Simulation summary

r2SCAN+rVV10 predicts that an isolated slab with 4 metal-atom layers built from bulk ferroelectric Pca21 Hf0.5Zr0.5O2 in the (001) orientation (polar axis along c, alternating Hf and Zr planes, 2 H2O adsorbed per 26 Å² surface cell on each side) (remark: not checked against measurements; it may have no barrier to the lower form; only metastable) has an average metal–oxygen bond distance for O bonded to 3 cations at the negatively poled surface of 2.09 angstrom, an average Bader charge of O bonded to 3 cations at the negative polar face of -1.31 e, a mean bond distance to the cations for 2-coordinate OH on the negatively polarised face of 2.20 angstrom and an average Bader charge q_B of OH bridging 2 cations on the negatively polarised face of -0.70 e.